thermal ALD of TiN on N/Ti-terminated TiN(100) from TiCl4, then N2H4, doses: 10 Pa for 2 s then 100 Pa for 10 s, with 5 s purges by a mean-field microkinetic model on RPBE//rev-vdW-DF2 (worse than guessing on published processes) (remark: this model missed its lab check; the model lacks some of a nitride's states, so a lack of growth may be false; no growth of TiN; that may be false, as this functional puts deposition too far uphill) -> net N atom uptake per ALD cycle at 100 °C 0.00 atoms/nm², net Ti atom uptake per ALD cycle at 100 °C 0.00 atoms/nm², net N atom uptake per ALD cycle at 200 °C 0.00 atoms/nm², net Ti atom uptake per ALD cycle at 200 °C 0.00 atoms/nm², net N atom uptake per ALD cycle at 300 °C 0.00 atoms/nm², net Ti atom uptake per ALD cycle at 300 °C 0.00 atoms/nm²